DFT results

| formula | space group | system | functional | net spin moment [μ_B/atom] |
|---|---|---|---|---|
| NiCuCl4 | #65 | - | DFT-PBEsol | 0.18 |
| Ni9Fe2Mn | #164 | under biaxial strain of +4.5% in the (0001) plane | DFT-PBE | 1.25 |